DFT results

Q: What does GGA-PBEsol give for a neutral Ti monovacancy (VTi) in Ti₂SrBaO₆ (space group No. 107) (30-atom supercell, referenced to the pure elements)?
A: The energy of formation is 14.96 eV.